1. rock salt Al0.75Sc0.25N with C on 4.17% of the anion sites and O on 4.17% of the anion sites, stress-free, one quasi-random Al36Sc12C2N44O2 cell: r²SCAN (remark: the same calculation in r2SCAN+rVV10 missed its lab check) total energy difference with respect to the wurtzite phase 218.3 meV per formula unit